Calculated properties

When Co4Ni5 [I4/mmm] is calculated with EAM (force field), the bulk modulus is 179 GPa.